{"formula": "La2PdIrO6", "sg": "C2/m", "xc": "DFT-r2SCAN", "density [g/cm³]": 8.28, "energy above competing phases [meV/atom]": 76, "cohesive energy [eV/atom]": 5.84}
{"formula": "strontianite (SrCO3)", "sg": "Pnma", "xc": "DFT-HSE06", "calculated least direct gap [eV]": 6.46, "calculated band gap with spin-orbit coupling [eV]": 6.44}